Computed values

An N atom (bonded to H and 2 C, and to Hf of the surface) of intact adsorbed HNMe2 on OH-terminated m-HfO₂(001) (7.6 bridging OH nm⁻²) (coverage 0.95 per nm²) was studied in r2SCAN ΔSCF on r2SCAN+rVV10 geometries (remark: its lab check passed, but had no case like this), where its core-level N 1s binding energy (from the vacuum level of the adsorbate-free surface, calibrated to one measured line) equals 404.91 eV.

Within PBE0-D3(BJ) on r2SCAN+rVV10 geometries, one Ne atom in a-MgAl₂O₄ (at one cell's lowest site, centred 2.46 Å from the nearest atom of the undisturbed glass, closest contact Ne to Al 2.51 Å) (remark: not checked against measurements; a learned potential made the glass) is found to have a solution energy (from the free gas, negative if bound) of 0.54 eV.

layered hexagonal GaN alloyed with Lu (33.3% of the cation sublattice), flat layers imposed (clamped to the wurtzite phase's (0001) plane at +3% biaxial strain, one quasi-random Ga32Lu16N48 cell) was studied in DFT (r2SCAN) (remark: not checked against measurements), where its energy relative to the wurtzite film equals 218.5 meV per formula unit.

A Ga atom (bonded to 5 O; 3.29 Å from the defect) at an O vacancy with one H 2.1 Å away (charge -1; as H on metal; the missing O was bonded to 1 Ga and 2 Zn; the metals nearest to the vacant site are Zn at 1.4 Å, Ga at 1.6 Å, Zn at 2.8 Å, Zn at 3.4 Å and Zn at 3.6 Å) in amorphous InGaZnO₄ was studied in DFT (r2SCAN) (remark: not checked against measurements; a learned potential made the glass; metals trap two of the electrons, and in HSE06 such forms are almost never as stable as charge +1; without the cell's charged background, about 0.2 eV higher per unit of positive charge; with the core hole its sign may differ), where its initial-state Ga 1s binding-energy shift (relative to its element's mean in the defect-free film) equals -0.50 eV and its initial-state Ga 1s binding-energy shift (relative to the same atom without the defect) equals 0.18 eV.

The reaction O-AlBr2* + H2O → O-AlBr(OH)* + HBr (co-reactant's ligand exchange; following O-H* + AlBr3 → O-AlBr2* + HBr; the grafted Al is bonded to one O and two OH of the surface) on (0001)-oriented α-Al₂O₃ with a hydroxylated surface, 15.3 bridge-bonded OH per nm² (1.37 nm² cell) was studied in transition-state theory on RPBE//r2SCAN+rVV10 (remark: r2SCAN+rVV10 missed its lab check on barriers; a lower path may exist; the products lie above the transition state; the saddle may be that of another motion), where its log10 of the rate constant of crossing the barrier in s⁻¹ (from the adsorbed state, 300 °C) equals 11.2.

Within LAK on r2SCAN geometries, an O atom (bonded to 2 In, 1 Ga and 1 Zn; 2.88 Å from the defect) at an O vacancy holding one H (charge -1; as H on metal; the missing O was bonded to 1 In and 2 Ga; nearest metals In at 1.8 Å, Ga at 1.8 Å, Ga at 2.4 Å, Zn at 2.8 Å and In at 2.9 Å) in amorphous 2:3:1 indium-gallium-zinc oxide (remark: such values missed their lab check; a learned potential made the glass; metals trap two of the electrons, and in HSE06 such forms are almost never as stable as charge +1) is found to have a quadrupole coupling C_Q of ¹⁷O of -1.63 MHz.

Within r2SCAN on r2SCAN+rVV10 geometries, a Si atom (in C3H9Si; bonded to 3 C, and to 3 Ta of the surface) of the adsorbed product of the step SiHMe3 → SiMe3* + H* on bare Ta(110) (coverage 0.81 per nm²) (remark: the product may have lower forms) is found to have a Bader charge of Si (ground state) of 1.55 e, a Bader charge of Si (with the core hole, counting its charge) of 0.74 e and an adsorbate's gain of Bader electrons with the core hole (which overstates the charge transfer) of 0.80.

Within hybrid DFT (HSE06), a Si vacancy with added H near the interface of pseudomorphic Si0.75Ge0.25 on Si(001) (3.4 Å into the Si0.75Ge0.25 from interface 1) (remark: one site in one model; a nearby site is lower; a lower state of another sort isn't counted; not checked against measurements) is found to have a binding energy (positive if bound) relative to interstitial H 8.3 Å into the Si0.75Ge0.25 (Fermi level at the VBM of Si0.75Ge0.25) of 1.77 eV.

Within DFT (r2SCAN), H at an interstitial site in amorphous Ga-Zn oxide (Ga:Zn = 1:5 at. ratio) (charge -1, with H bonded to Zn at 1.61 Å, Zn at 1.76 Å, and 2.60 Å from the nearest O) (remark: a learned potential made the glass; this method's wavenumbers just missed their lab check) is found to have a highest harmonic wavenumber of H of 1732 cm-1 and a Bader charge of H of -0.42 e.

Within all-electron r2SCAN ΔSCF on r2SCAN+rVV10 geometries, an N atom (bonded to 2 H and C) of gaseous isopropylamine (iPrNH2) (isolated molecule) is found to have a core-level N 1s binding-energy shift (relative to N bonded to 3 H in gaseous NH3) of -0.83 eV.

cubic In₂O₃ (space group Ia-3) in which F replaces 1.04% of the O atoms (4.8×10²⁰ cm⁻³) (periodic array of neutral dopants, at the undoped r2SCAN lattice, site symmetry 1) was studied in DFT (r2SCAN) (remark: not checked against measurements), where its mean nearest-neighbor distance of F equals 2.325 Å, its shortest nearest-neighbor distance of F equals 2.224 Å, its longest nearest-neighbor distance of F equals 2.428 Å, its displacement of F from the lattice site equals 0.11 Å and its mean nearest-neighbor distance of the replaced atom in the undoped host equals 2.188 Å.

The band of the antisymmetric Hf-Cl stretch of Cl bonded to Hf (2 modes per cell) at the reacting site after the step O-H* + HfCl4 → O-HfCl3* + HCl on β-Si3N4(0001) with 6.0 OH and 6.0 NH per nm² (1.5 nm² cell) was studied in DFT-PBEsol (remark: such values missed their lab check in r2SCAN+rVV10; the product may have lower forms; less sure, as it couples to atoms that were held), where its harmonic wavenumber (intensity-weighted mean) equals 393 cm-1.

Within PBEsol on rescaled r2SCAN geometries, cleavage fracture on a (100) plane decorated with Mn_Cu substitutional defects in cubic Cu [Fm-3m, cubic] (3.92 Mn per nm² or 1 per 4 primitive cells of the plane, neutral cell, cut between atomic planes 1.79 Å apart) (remark: not checked against measurements) is found to have a relaxed work of separation (both faces together) of 3.70 J/m².

Within DFT (r2SCAN), an N dangling bond (backed by two Si and one Ga) with added F near the interface of Si3N4 on the polar faces of Al0.25Ga0.75N (1.3 Å into the amorphous Si3N4 from interface 1, the metal face, (0001), of Al0.25Ga0.75N against Si3N4) (remark: one site in one model; shallow levels aren't counted; a lower structure may be missing; the passivant doesn't stay bonded at the defect; the defect moves or rebonds away from this site) is found to have a stable charge with the Fermi level at the VBM of Al0.25Ga0.75N of -1 e and a stable charge with the Fermi level at the CBM of Al0.25Ga0.75N of -2 e.

An O atom (of a hydroxyl; neighbours Ga at 1.90 Å (which has 4 O), In at 2.22 Å (6 O), In at 2.47 Å (6 O); H at 1.038 Å; 1.04 Å from the defect) at interstitial H (charge -1; as a hydroxyl; nearest metals Ga at 2.3 Å, Ga at 2.4 Å, In at 2.8 Å, In at 2.8 Å and Zn at 2.9 Å) in amorphous 1:1:2 indium-gallium-zinc oxide was studied in r2SCAN ΔSCF (remark: a learned potential made the glass; it may ionize in a larger cell; metals trap two of the electrons, and in HSE06 such forms are almost never as stable as charge +1; includes a lasting rearrangement of the glass; without the cell's charged background, about 0.2 eV higher per unit of positive charge), where its core-level O 1s binding-energy shift (relative to its element's mean in the defect-free film) equals 1.28 eV.

Within r2SCAN on r2SCAN+rVV10 geometries, a C atom (bonded to O and 2 C; one of 2 alike) of intact adsorbed acetylacetone (enol) on fluorinated anatase TiO₂(101), with 5.2 terminal F and 5.2 bridging F per nm² (coverage 0.86 per nm²) (remark: a bond of the surface opens) is found to have a Bader charge of C (ground state) of 0.75 e, a Bader charge of C (with the core hole, counting its charge) of -0.27 e, an adsorbate's gain of Bader electrons with the core hole (which overstates the charge transfer) of 0.18 and a range of the initial-state C 1s shifts over the like atoms (highest less lowest) of 0.07 eV.

Within r2SCAN-D4/SMD//B3LYP-D4, the aqueous oxidation of the Si-H bond of SiH(SiH3)2-H (a cluster model of silicon) by HO2⁻ (no further explicit waters, etchant at 1 mol/L, multistep oxidation) (remark: this method missed its lab check; with so few waters the barrier may be far off) is found to have a Gibbs energy barrier at 25 °C (largest rise from the reactants or any minimum reached first) of 22.5 kJ/mol and a log10 of the Eyring rate per bond in s⁻¹ (25 °C, 1 mol/L of etchant) of 8.9.

an Ta atom dissolved interstitially in amorphous Ta₅₀Si₂₀N₃₀ (relaxed from the largest voids, mean over sites) was studied in PBEsol on r2SCAN geometries (remark: the same calculation in r2SCAN missed its lab check; a learned potential made the glass; other atoms move most in some hops; some hops don't start from their lowest state; an estimate, as the glass settled further at some sites; single hops understate the barrier to diffusion), where its solution energy at the easiest hop's saddle (against bulk Ta) equals 1.90 eV.

Within LAK on r2SCAN geometries, an O atom (bonded to 1 In, 1 Ga and 2 Zn; 3.71 Å from the defect) at interstitial H (charge +1; as a hydroxyl; nearest metals Zn at 2.4 Å, Zn at 2.5 Å, In at 2.5 Å, Ga at 2.7 Å and In at 2.7 Å) in amorphous 2:1:3 indium-gallium-zinc oxide (remark: such values missed their lab check; a learned potential made the glass; includes a lasting rearrangement of the glass; the sign means little, as η is near 1) is found to have a quadrupole coupling C_Q of ¹⁷O of -3.10 MHz.

the P21/c monoclinic phase of Hf₀.₅Zr₀.₅O₂ with Ga dopants on 3.12% of cation sites and P co-dopants on 3.12% (stress-free, one quasi-random Hf15Zr15GaPO64 cell) was studied in r2SCAN+rVV10, where its effective coordination number of Ga equals 5.5, its mean bond length of Ga equals 2.005 Å, its effective coordination number of Hf equals 6.5, its mean bond length of Hf equals 2.117 Å, its effective coordination number of Zr equals 6.5 and its mean bond length of Zr equals 2.132 Å.

Within PBEsol on HSE06 geometries, Ga on Si's site next to Si on C's site in 4H-SiC [P63mc] (4H polytype, charge 0, spin 1/2, on the hexagonal site of Si and the quasi-cubic site of C, about Cs symmetry, nucleus: Si with 3 C at 1.87 to 1.88 Å and 1 Si at 2.15 Å, 2.15 Å from the atom with the most spin, mean of 2 alike) (remark: a mean over unlike nuclei or directions) is found to have a net spin on the atom (in its Voronoi cell) of 0.023 electrons.

Within hybrid DFT (HSE06), a complex of an O vacancy and a Sr dopant on a La site in hexagonal La₂O₃ (in its lowest form at each charge) (remark: not checked against measurements) is found to have a change in formation energy at a hydrostatic volume change of -1.5% (charge +1, Fermi level at the valence band top) of 15 meV, a change in formation energy at a hydrostatic volume change of +1.5% (charge +1, Fermi level at the valence band top) of -25 meV, a change in formation energy at -2% biaxial strain in the (001) plane (charge +1, Fermi level at the valence band top) of 35 meV, a change in formation energy at +2% biaxial strain in the (001) plane (charge +1, Fermi level at the valence band top) of -39 meV, a change in formation energy at -1% strain under uniaxial stress along [100] in the most favourable orientation (charge +1, Fermi level at the valence band top) of 34 meV and a change in formation energy at +1% strain under uniaxial stress along [100] in the most favourable orientation (charge +1, Fermi level at the valence band top) of 8 meV.

An ordered monolayer of the phosphonic acid C11H23O3P (R-PO(OH)2 → RPO3H* + ½ H2, R = undec-10-enyl) on Al(111) (clean surface) (3.63 molecules per nm², 1 per cell) was studied in BEEF-vdW on rev-vdW-DF2 geometries (remark: this kind of calculation missed its lab check; such changes were mostly too negative; a thicker slab binds a little more weakly), where its change in work function on coating equals -1.44 eV.

Within DFT (r2SCAN), an O atom (bonded to 2 Ga and 1 Zn; 3.08 Å from the defect) at interstitial H (charge -1; as a hydroxyl; nearest metals Zn at 2.3 Å, Ga at 2.4 Å, Zn at 2.9 Å, Ga at 2.9 Å and Ga at 3.1 Å) in amorphous gallium-zinc oxide (2:1 Ga:Zn) (remark: such values missed their lab check; a learned potential made the glass; metals trap two of the electrons; includes a lasting rearrangement of the glass) is found to have a quadrupole coupling C_Q of ¹⁷O of 5.39 MHz and a field-gradient asymmetry η of 0.27.

Within r2SCAN+rVV10, the band of the bend of SiH bonded to two Cl and Si (the higher in wavenumber of 2 such; one mode per cell) at the reacting site after the step SiH2Cl2(g) → SiHCl2* + H* (at the two atoms of one dimer (bare Si and bare Si)) on clean Si₀.₅Ge₀.₅(001) with the 2×1 reconstruction (2.5 nm² cell) (remark: not checked against measurements; the product may have lower forms) is found to have an infrared intensity (per cell, field normal to the surface) of 1.0 km/mol.

Within B3LYP-D4/C-PCM, the third transition state in the aqueous cleavage of the Si-O bond of Si(OH)F2-OH by HF2⁻ (3 further explicit waters, etchant at 1 mol/L, associative path; at this point: Si-O breaks) is found to have a Si-O distance (bond to the leaving group) of 2.827 Å and a magnitude of the imaginary frequency of 52 cm-1.

A gain peak (mostly the umbrella of CH3 bonded to C) in the infrared difference spectrum (after less before, reacting groups only, field normal to the surface, 20 cm-1 line width) of the step O-H* + SiMe3(NEt2) → O-SiMe2(NEt2)* + CH4 on amorphous SiO₂ surface model (OH coverage = 4.1 nm⁻²) (1.5 nm² cell) was studied in r2SCAN+rVV10 (remark: such values missed their lab check in r2SCAN+rVV10; one small patch, and a learned potential made the glass; the product may have lower forms), where its harmonic wavenumber equals 1394 cm-1.

Within r2SCAN molecular dynamics, a struck Ga lattice atom in ordered In₀.₅Ga₀.₅As (CuAu-ordered zinc blende structure, bonded to 4 As, 144-atom cell at 0 K, kicked along [-0.41 -1 -0.02], 41° from pointing at a bonded neighbour, on a line that passes 1.3 Å from the As atom 4.7 Å ahead, one trajectory after a recoil of 24.8 eV) is found to have a time of the highest potential energy of 176.7 fs, a distance of the struck atom from its site (at the highest potential energy) of 3.58 Å, a closest As-As approach in the cell of 2.08 Å, a closest As-Ga approach in the cell of 1.67 Å, a closest As-In approach in the cell of 1.92 Å and a closest Ga-Ga approach in the cell of 2.17 Å.

Within HSE06-D3(BJ)//r2SCAN+rVV10, the reaction Al* + 3 F* + 3 NH3(g) → Al(NH2)3(g) + 3 HF(g) at the added Al atom (originally bonded to 5 F) on α-AlF3(01-12) with one added AlF3 unit (1.92 nm² cell) (remark: r2SCAN+rVV10 missed its lab check on which materials etch) is found to have an overall reaction energy per atom removed of 6.05 eV.

the gas-phase protolysis Cu(P(CH3)3)Cp + N2H4 → Cu(P(CH3)3)(NH2NH) + CpH was studied in transition-state theory with Eckart tunneling on PBE0-D3(BJ)//ωB97X-D3(BJ) (remark: the same calculation in ωB97M-V missed its lab check on rates), where its log10 of the rate constant in cm³ molecule⁻¹ s⁻¹ (100 °C, high-pressure limit) equals -26.6, its log10 of the rate constant in cm³ molecule⁻¹ s⁻¹ (200 °C, high-pressure limit) equals -24.1, its log10 of the rate constant in cm³ molecule⁻¹ s⁻¹ (300 °C, high-pressure limit) equals -22.4 and its log10 of the rate constant in cm³ molecule⁻¹ s⁻¹ (400 °C, high-pressure limit) equals -21.2.

Sc-Mo co-doped Pbcn HfO₂ (12.5 cat.% Sc, 6.25 cat.% Mo) (stress-free, one quasi-random Hf26Sc4Mo2O64 cell) was studied in r2SCAN+rVV10, where its effective coordination number of O equals 2.8 and its mean bond length of O equals 2.054 Å.

Within r2SCAN+rVV10, a tin cluster of 6 atoms on Ru(0001) precovered with a complete H layer in fcc threefold hollows (unreacted with the surface) (remark: this method missed its lab check; a larger cell may hold a lower, longer shape; rests on an intact structure that is metastable against reacting with the surface) is found to have an energy of the heaped or upright form less the flat-lying form of 0.64 eV.